First-principles data

TASK predicts that Sr2ScBiO6 (I4/m) has a mean electron effective mass of 0.52 m_e.
DFT (PBEsol) predicts that RbAuTeSe2 (C2/c) has a mean electron effective mass of 0.28 m_e.
TASK predicts that Mg3BN3 (P63/m) has a mean electron effective mass of 0.34 m_e.
GLLB-SC gives B2PN (P-4m2) a mean electron effective mass of 0.31 m_e.